r²SCAN predicts that TiTaMo4 (Cmmm) (remark: metallic, and in good metals electrons carry most of the heat) has a Wiedemann–Franz electronic thermal conductivity at room temperature of 120 W m-1 K-1, a B/G ratio of 2.16, a speed of longitudinal sound waves of 5.91 km/s, a transverse acoustic velocity of 3.16 km/s, a vm of 3.53 km/s, a Debye temperature θD of 417 K and a minimum lattice thermal conductivity of 1.1 W m-1 K-1.

r²SCAN gives InY₃N (Pm3̄m) (remark: metallic, and in good metals electrons carry most of the heat) a Wiedemann–Franz electronic thermal conductivity at room temperature of 29 W m-1 K-1, a B/G ratio of 1.32, a speed of longitudinal sound waves of 5.60 km/s, a transverse acoustic velocity of 3.44 km/s, a vm of 3.79 km/s, a Debye temperature θD of 402 K and a minimum lattice thermal conductivity of 0.88 W m-1 K-1.

r²SCAN predicts that ScGeSe (P4/nmm) (remark: metallic, and in good metals electrons carry most of the heat) has a Wiedemann–Franz electronic thermal conductivity at room temperature of 30 W m-1 K-1, a B/G ratio of 1.70, a speed of longitudinal sound waves of 5.20 km/s, a transverse acoustic velocity of 2.98 km/s, a vm of 3.31 km/s, a Debye temperature θD of 366 K and a minimum lattice thermal conductivity of 0.85 W m-1 K-1.

r²SCAN predicts that HfSn2 (P6222) (remark: metallic, and in good metals electrons carry most of the heat) has a Wiedemann–Franz electronic thermal conductivity at room temperature of 38 W m-1 K-1, a B/G ratio of 1.66, a speed of longitudinal sound waves of 4.21 km/s, a transverse acoustic velocity of 2.44 km/s, a vm of 2.71 km/s, a Debye temperature θD of 286 K and a minimum lattice thermal conductivity of 0.64 W m-1 K-1.